First-principles data

monoclinic La2 Ni1 Pt1 Sn1 (Pm, monoclinic) | MACE-MPA-0 (machine-learned potential) | mixing energy relative to La₂Ni₂Sn and La₂Pt₂Sn in the Cmmm structure: -12.64 meV atom⁻¹